DFT results

Q: What does r2SCAN meta-GGA give for O<sub>4</sub>PuSc (R-3m, #166)?
A: The m<sub>n</sub>* parallel to the (001) plane is 2.4 m₀ and the m<sub>e</sub>* along c is 7.0 m₀.

Q: What does r2SCAN meta-GGA give for CsPmSiO4 (P21/m)?
A: The conduction-band effective mass along b is 0.47 m₀, the electron mass 19° off the a-axis is 0.56 m₀ and the effective electron mass at 19° to the ab-plane normal is 0.63 m₀.